Simulation summary

InGaZnO4 quenched into the amorphous state at 270 K ps⁻¹, In atom (bonded to 6 O; 3.21 Å from the defect) at interstitial H (charge +1; as a hydroxyl; nearest metals In at 2.4 Å, In at 2.6 Å, Zn at 2.8 Å, Zn at 2.8 Å and Ga at 2.8 Å) by LAK on r²SCAN geometries (remark: such values missed their lab check, which had only other elements; a learned potential made the glass) -> QCC C_Q for In-115 263 MHz
bare Mo(110) slab, reaction MoO2Cl2 → MoOCl2* + O* at a full inhibitor layer of butanal (bound by butanal → C4H7O* + ½ H2; 5.9 per nm²), less one molecule per cell,, supercell area of 1.54 nm² by r²SCAN+rVV10 (remark: not checked against measurements; the inhibitors move aside, over an unknown barrier) -> E(adsorbed products) − E(separated reactants) -3.26 eV
monoclinic HfO2 in P2_1/c, #14, C at the O position next to Si at the Hf position, charge +3, spin 1/2, on the O site with 3 Hf at a mean 2.08 Å, about C1 symmetry, nucleus: Hf with 7 O at 2.04 to 2.42 Å, 3.2 Å from the atom with the most spin by PBEsol on HSE06 geometries -> ∫(ρ↑ − ρ↓) dV over the atom's Voronoi cell 0.015 electrons
loss of a C atom from CCHCHCC* to the Ru(10-11) surface, leaving CCHCHC* + C* by rev-vdW-DF2 -> carbon–carbon distance in the transition structure (bond being broken) 1.83 Å, TS imaginary mode frequency with a frozen slab (absolute value) 357 cm⁻¹, net charge on the adsorbate at the saddle point (Bader partitioning) -1.46 e, zero-point energy correction to the forward activation energy -0.07 eV
the reaction Ta(NH)I2* + H* → Ta(NH)I* + HI* on N-terminated ε-TaN(10-11) by RPBE//rev-vdW-DF2 (remark: no saddle, and the path may rise further) -> energy barrier of the proposed pathway from the isolated adsorbed reactants 2.68 eV
amorphous SiO2 with 4.1 Si-CH3 per nm², O atom (in a molecule with no bond to the surface; bonded to C and Si; one of 3 alike) of intact adsorbed Si(nPr)(OMe)3, coverage 0.69 per nm² by PBEsol ΔSCF on r²SCAN+rVV10 geometries (remark: its lab check passed, but had no case like this; one small patch, and a learned potential made the glass) -> EB(O 1s) (adsorbate-free surface E_vac = 0, calibrated to one experimental line) 537.20 eV, XPS chemical shift of O 1s from the substrate component -0.11 eV